First-principles data

We ran HISS on CuAl4 (R-3m) (remark: without LO-TO splitting) and found that its highest-frequency Γ mode without LO–TO splitting is 328 cm^-1.

When F6GaInKNa (F-43m) (+3% shear strain between [001] and [110]) is calculated with PBEsol (remark: without LO-TO splitting), the highest-frequency Γ mode without LO–TO splitting is 523 cm^-1.